{"formula": "Li9 N1 S3", "sg": "Pm-3m, No. 221", "case": "neutral point defect V(Li) (8-fold site), 52-atom supercell, elemental reference states", "xc": "PBEsol", "defect formation energy [eV]": 1.85}
{"formula": "Ag5 In2 Sn1", "sg": "Pmmm, No. 47", "case": "neutral point defect V(Ag) (site 2 of 4), 32-atom supercell, elemental reference states", "xc": "LDA", "remark": "doubtful: it includes the strain energy of another functional's geometry", "defect formation energy [eV]": 0.27}
{"formula": "As1 Cu3 S4", "sg": "P-43m, No. 215", "case": "neutral point defect V(S), 32-atom supercell, elemental reference states", "xc": "vdW-DF2", "remark": "doubtful: it includes the strain energy of another functional's geometry", "defect formation energy [eV]": 1.19}
{"formula": "La3 Sn2 Zn2", "sg": "Immm, No. 71", "case": "neutral point defect V(Zn), 35-atom supercell, elemental reference states", "xc": "PBEsol", "defect formation energy [eV]": 1.29}
{"formula": "Rh2Cu", "sg": "P-3m1", "case": "neutral Cu-on-Rh antisite, 27-atom cell, Rh-rich", "xc": "HSE06", "remark": "doubtful: it includes the strain energy of another functional's geometry", "defect formation energy [eV]": -0.12}
{"formula": "Al5 As2 Ga1 Sb4", "sg": "P3m1, No. 156", "case": "neutral point defect As(Sb) (site 4 of 4), 48-atom supercell, elemental reference states", "xc": "LDA", "remark": "doubtful: it includes the strain energy of another functional's geometry", "defect formation energy [eV]": -0.54}
{"formula": "Ga3 In2 P4 Sb1", "sg": "P1, No. 1", "case": "neutral point defect V(P) (site 2 of 4), 30-atom supercell, elemental reference states", "xc": "r²SCAN", "defect formation energy [eV]": 3.14}
{"formula": "As2 Cd1 Sn1", "sg": "P-4m2, No. 115", "case": "neutral point defect V(Cd), 32-atom supercell, elemental reference states", "xc": "BEEF-vdW", "remark": "doubtful", "defect formation energy [eV]": 1.56}
{"formula": "Ga1 Mn2 Ta1", "sg": "Fm-3m, No. 225", "case": "neutral point defect H(i), 32-atom supercell, elemental reference states", "xc": "PET-OMat-S (machine-learned potential)", "defect formation energy [eV]": 0.54}
{"formula": "MgLa2Y", "sg": "I-4m2", "case": "neutral La vacancy (site 1 of 2), 36-atom cell, from the pure elements", "xc": "SevenNet-0 (machine-learned potential)", "defect formation energy [eV]": 0.62}
{"formula": "Cd3 Mg1 Se4", "sg": "P3m1, No. 156", "case": "neutral point defect V(Cd) (site 3 of 3), 32-atom supercell, elemental reference states", "xc": "LAK", "remark": "doubtful: it includes the strain energy of another functional's geometry", "defect formation energy [eV]": 4.07}
{"formula": "Mg4 N8 Nb3 Zr1", "sg": "R-3m, No. 166", "case": "neutral point defect V(N) (next to 3 Mg and 3 Nb), 32-atom supercell, elemental reference states", "xc": "PBEsol", "defect formation energy [eV]": 2.88}
{"formula": "PdNF", "sg": "P-1", "case": "neutral Pd vacancy, 36-atom cell, from the pure elements", "xc": "PBEsol", "defect formation energy [eV]": 0.56}
{"formula": "Ag1 Ge4 La2 Pd3", "sg": "P-4m2, No. 115", "case": "neutral point defect Ge(Pd) (5-fold site), 30-atom supercell, elemental reference states", "xc": "HSE06", "remark": "doubtful: it includes the strain energy of another functional's geometry", "defect formation energy [eV]": 1.20}
{"formula": "Ga2Al4N3P3", "sg": "P3m1", "case": "neutral Ga vacancy (3-fold site), 48-atom cell, from the pure elements", "xc": "PET-OMat-S (machine-learned potential)", "defect formation energy [eV]": 4.51}
{"formula": "RbO4Br", "sg": "Pnma", "case": "neutral Br vacancy, 48-atom cell, from the pure elements", "xc": "PBEsol", "defect formation energy [eV]": 0.55}
{"formula": "Nb2 S1 Se1 Te2", "sg": "P3m1, No. 156", "case": "neutral point defect V(Se), 24-atom supercell, elemental reference states", "xc": "LDA", "remark": "doubtful: it includes the strain energy of another functional's geometry", "defect formation energy [eV]": 2.61}
{"formula": "Al1 Li1 O6 Pb2", "sg": "R3, No. 146", "case": "neutral point defect V(Pb) (site 1 of 2), 40-atom supercell, elemental reference states", "xc": "SevenNet-l3i5+D3(BJ) (machine-learned potential)", "defect formation energy [eV]": 8.06}
{"formula": "Ag1 Cu3", "sg": "P4/mmm, No. 123", "case": "neutral point defect V(Ag), in the copper-rich limit, using a cell of 32 atoms", "xc": "r2SCAN+SOC", "defect formation energy [eV]": 1.09}
{"formula": "Au1 Bi3 Cu5 Sn3", "sg": "P3m1, No. 156", "case": "neutral point defect Au(Cu) (site 1 of 5), 36-atom supercell, elemental reference states", "xc": "r²SCAN", "defect formation energy [eV]": -0.30}
{"formula": "Al6 As4 Ga1 P3", "sg": "P-1, No. 2", "case": "neutral point defect V(P) (site 2 of 2), 28-atom supercell, elemental reference states", "xc": "r²SCAN", "defect formation energy [eV]": 0.77}
{"formula": "Hf6 In2 Pt1", "sg": "P-62m, No. 189", "case": "neutral point defect V(Hf) (14-fold site), 27-atom supercell, elemental reference states", "xc": "HSE06", "remark": "doubtful: it includes the strain energy of another functional's geometry", "defect formation energy [eV]": 2.87}
{"formula": "Al8 Ca3 Y1", "sg": "P3m1, No. 156", "case": "neutral point defect V(Ca) (next to 12 Al, 3 Ca and 1 Y), 36-atom supercell, elemental reference states", "xc": "MACE-MPA-0 (machine-learned potential)", "defect formation energy [eV]": 1.79}
{"formula": "Ga5 In3 N8", "sg": "Pm, No. 6", "case": "neutral point defect N(i), 32-atom supercell, elemental reference states", "xc": "HSE06", "defect formation energy [eV]": 3.90}
{"formula": "C5 Mo1 Si2 Ti2", "sg": "R3m, No. 160", "case": "neutral point defect V(C) (next to 1 Mo and 3 Si), 40-atom supercell, elemental reference states", "xc": "r²SCAN", "defect formation energy [eV]": 1.50}
{"formula": "Pb2Sn2SeTe3", "sg": "R-3m", "case": "neutral Se vacancy, 32-atom cell, from the pure elements", "xc": "PET-MAD-S 1.6 (machine-learned potential)", "defect formation energy [eV]": 2.17}
{"formula": "CdSe", "sg": "R3m", "case": "neutral Cd vacancy (site 3 of 3), 24-atom cell, Se-rich", "xc": "r2SCAN-L", "remark": "doubtful: it includes the strain energy of another functional's geometry", "defect formation energy [eV]": 2.05}
{"formula": "Cu8 Mg3 Y1", "sg": "Cm, No. 8", "case": "neutral point defect V(Cu) (site 4 of 4), 36-atom supercell, elemental reference states", "xc": "r²SCAN", "defect formation energy [eV]": 1.34}
{"formula": "Ag2 Cs2 S3 Se1 Zr1", "sg": "P1, No. 1", "case": "neutral point defect V(Ag) (site 1 of 2), 36-atom supercell, elemental reference states", "xc": "r²SCAN", "defect formation energy [eV]": 1.47}
{"formula": "Hf5 Pt3", "sg": "I4/mcm, No. 140", "case": "neutral point defect V(Pt) (8-fold site), in the hafnium-rich limit, using a cell of 32 atoms", "xc": "r2SCAN+SOC", "remark": "doubtful: it includes the strain energy of another functional's geometry", "defect formation energy [eV]": 2.49}
{"formula": "Al5 Co4 Pt1", "sg": "P4/mmm, No. 123", "case": "neutral point defect Co(Al) (site 3 of 3), 40-atom supercell, elemental reference states", "xc": "SOGGA", "remark": "doubtful: it includes the strain energy of another functional's geometry", "defect formation energy [eV]": 2.07}
{"formula": "Mo1 Ru1 V2", "sg": "P4/mmm, No. 123", "case": "neutral vanadium antisite on the Ru site, 32-atom supercell, elemental reference states", "xc": "SevenNet-0 (machine-learned potential)", "defect formation energy [eV]": 0.12}